Calculated properties

ordered Zr0.5Ti0.5N (C2/m); HISS; density of electronic states g(E) within roughly 0.4 eV on either side of the Fermi level: 0.305 states/eV per atom
Ba3CuAg2O6 (C2/m); DFT-r2SCAN; density of electronic states g(E) within roughly 0.4 eV on either side of the Fermi level: 0.194 states/eV per atom; frequency of the highest optical mode at Γ in the computed cell: 478.4 1/cm; enthalpy of mixing ΔH_mix from the P4/mmm end members BaCuO2 and BaAgO2: -12.38 meV per atom
Ti3CoRh2 (P4/mmm); HISS; density of electronic states g(E) within roughly 0.4 eV on either side of the Fermi level: 0.311 states/eV per atom; largest atomic spin magnetic moment: 1.779 μ_B
Zr2N (Pnnm); WC; density of electronic states g(E) within roughly 0.4 eV on either side of the Fermi level: 0.531 states/eV per atom
C15 TiCo2 (Fd-3m); DFT-PBEsol; density of electronic states g(E) within roughly 0.4 eV on either side of the Fermi level: 1.395 states/eV per atom
Al5B2P2N5 (R3m); mBEEF; density of electronic states g(E) within roughly 0.4 eV on either side of the Fermi level: 0.092 states/eV per atom
Sn4PbGeSi2 (Cm); optB86b-vdW; density of electronic states g(E) within roughly 0.4 eV on either side of the Fermi level: 0.157 states/eV per atom
ordered HfZrCo2Zn0.5Cd0.5 (C2); DFT-PBEsol; density of electronic states g(E) within roughly 0.4 eV on either side of the Fermi level: 0.869 states/eV per atom; Hill-averaged shear modulus G_H: 49.29 GPa; aggregate Young's modulus Y (VRH): 133.8 GPa; frequency of the highest optical mode at Γ in the computed cell: 257.3 1/cm; enthalpy of mixing ΔH_mix from the Imm2 end members HfZrCo2Zn and HfZrCo2Cd: 1.677 meV per atom; ν_H: 0.358
ZrSc3In2Al2 (I4mm); WC; density of electronic states g(E) within roughly 0.4 eV on either side of the Fermi level: 0.841 states/eV per atom
ordered K0.75Rb0.25F2 (Immm); DFT-r2SCAN (remark: doubtful: the average over energy may be far from the value at the Fermi level itself, and can even change the other way); density of electronic states g(E) within roughly 0.4 eV on either side of the Fermi level: 0.885 states/eV per atom
FeBe3 (P4/mmm), +1.6% uniaxial strain along [110], other dimensions held; DFT-PBEsol (remark: not the ground state); density of electronic states g(E) within roughly 0.4 eV on either side of the Fermi level: 0.532 states/eV per atom; frequency of the highest optical mode at Γ in the computed cell: 599.3 1/cm; largest atomic spin magnetic moment: 1.044 μ_B; strain-induced change in total energy: 2.352 meV per atom; σ (uniaxial, tension positive): 5.319 GPa
Ag10PtAu (Fmmm), +1.5% biaxial strain in the (100) plane; DFT-HSE06; density of electronic states g(E) within roughly 0.4 eV on either side of the Fermi level: 0.238 states/eV per atom; strain-induced change in total energy: 3.936 meV per atom; average in-plane stress (tensile positive): 2.386 GPa